First-principles data

CoRh2Ga3 (space group No. 123) | r²SCAN | unscreened plasma energy of free electrons: 4.08 eV | lowest plasmon: 19.74 eV | sunlight absorbed by an opaque piece: 47 % | daylight through a 10 nm film: 27 % | mean interband ε2 from 800 to 2500 nm: 27
Ir2HfAl (space group No. 123) | r²SCAN | unscreened plasma energy of free electrons: 6.27 eV | least unscreened plasma energy over polarisations: 5.77 eV | lowest plasmon: 20.30 eV | sunlight absorbed by an opaque piece: 46 % | daylight through a 10 nm film: 29 % | width of hyperbolic range: 0.00 eV
CaMgAu (space group No. 189) | r²SCAN | unscreened plasma energy of free electrons: 4.41 eV | least unscreened plasma energy over polarisations: 4.19 eV | lowest plasmon: 9.24 eV | plasmonic quality −ε1/ε2 at 633 nm: 1.0 | sunlight absorbed by an opaque piece: 26 % | daylight through a 10 nm film: 37 %
ZnZr4N2S (space group No. 187) | r²SCAN | unscreened plasma energy of free electrons: 2.90 eV | least unscreened plasma energy over polarisations: 2.63 eV | lowest plasmon: 16.06 eV | plasmonic quality −ε1/ε2 at 633 nm: 0.28 | sunlight absorbed by an opaque piece: 41 % | daylight through a 10 nm film: 28 %
La5YS6 (space group No. 12) | r²SCAN | unscreened plasma energy of free electrons: 5.27 eV | least unscreened plasma energy over polarisations: 5.22 eV | lowest plasmon: 11.98 eV | plasmonic quality −ε1/ε2 at 633 nm: 1.6 | sunlight absorbed by an opaque piece: 35 % | daylight through a 10 nm film: 75 %
Zr2FeCo (space group Fm-3m) | r²SCAN | unscreened plasma energy of free electrons: 4.85 eV | lowest plasmon: 16.60 eV | sunlight absorbed by an opaque piece: 46 % | daylight through a 10 nm film: 20 % | mean interband ε2 from 800 to 2500 nm: 16
La3Pt8Sn (space group No. 160) | r²SCAN | unscreened plasma energy of free electrons: 2.68 eV | least unscreened plasma energy over polarisations: 2.33 eV | lowest plasmon: 12.53 eV | sunlight absorbed by an opaque piece: 44 % | daylight through a 10 nm film: 18 % | width of hyperbolic range: 0.00 eV
In5S7 (space group No. 12) | r²SCAN | unscreened plasma energy of free electrons: 2.21 eV | least unscreened plasma energy over polarisations: 0.46 eV | lowest plasmon: 1.22 eV | interband onset: 0.56 eV | width of clear window above plasmon: 0.87 eV | sunlight absorbed by an opaque piece: 71 %